Calculated properties

Al(SO4)(OH) in C2/c by r²SCAN -> avg. Bader charge (Al) 2.63 e, avg. Bader charge (H) 0.62 e, avg. Bader charge (S) 4.17 e, avg. Bader charge (O) -1.48 e